| Crystal | System | Functional | Zero-point correction to the transition-state energy (relative to the separated reactants) [eV] | Zero-point correction to the reaction energy (from the separated reactants to the separated products) [eV] |
|---|---|---|---|---|
| hydroxylated monoclinic ZrO2(-111), with 4.5 bridging OH per nm² | reaction O-H* + MgCp2 → O-Mg(C5H5)* + CpH (first ligand exchange), 1.33 nm² supercell | r2SCAN+rVV10 | -0.14 | -0.03 |